1. Hf2ZrIr2CuAl3 [Amm2]: r2SCAN meta-GGA unscreened plasma energy of free electrons 3.52 eV, least unscreened plasma energy over polarisations 1.26 eV, lowest plasmon 17.25 eV, plasmonic quality −ε1/ε2 at 633 nm 0.05, sunlight absorbed by an opaque piece 41 %, daylight through a 10 nm film 20 %